First-principles data

Compound  Case  Method  Length of the Li–Ge bond at the defect center in a supercell of 64 lattice sites with single-k-point sampling [angstrom]  Total magnetic moment (spin contribution) [μB]
diamond cubic silicon  lithium-germanium pair (Liᵢ–Ge(Si)), q = +1, C3v  r²SCAN  2.436  0